First-principles data

crystal  symmetry  method  mixing energy relative to Ga3AlN2P2 and In3AlN2P2 in the R3m structure [meV per atom]
In5GaAl2N4P4  No. 6  PBEsol  -36.14
InGa2AlN2P2  No. 6  r2SCAN  -39.51